{"compound": "cubic neptunium monosulfide", "space_group": "Fm-3m, No. 225", "method": "r2SCAN meta-GGA", "mean surface energy of the equilibrium morphology [J/m²]": 0.65, "flatness of the equilibrium crystal shape": 1, "elongation of the equilibrium morphology": 1}
{"compound": "CaDySi", "space_group": "Pnma", "method": "r2SCAN meta-GGA", "density ρ [g/cm3]": 4.76, "energy above the lowest-energy combination of other phases [meV atom⁻¹]": 108, "total DOS at the Fermi energy [per eV per atom]": 0.50}
{"compound": "CsPd2Cu2As2", "space_group": "P63/mmc", "method": "r2SCAN meta-GGA", "average volume per atom [Å^3/atom]": 20.7}
{"compound": "MoC-gated HfO2/SiO2 stack (t_HfO2 = 2.2 nm, t_SiO2 = 1 nm) with 2 cap-plane Sc and 4 contact-plane Ti atoms", "method": "DFT (PBE)", "W_sep [J/m²]": 5.54}